Calculated properties

When Si-terminated MnP-type NiSi(100) with a flat, clean surface (cut with its top layer 0.87 Å above the next (Ni) layer, primitive surface cell) is calculated with r²SCAN, the relaxation of the top interlayer spacing (negative if it contracts) is -7.8 %.